Simulation summary

PBEsol+SOC run on PtPdAgGa in P4mm finished: DOS within ~0.2 eV of EF = 0.274 states/eV per atom, average band velocity magnitude at EF = 8.766 10⁵ m/s
PBE0-1/3 run on antifluorite potassium oxide finished: calculated direct gap Eg,dir = 5.049 eV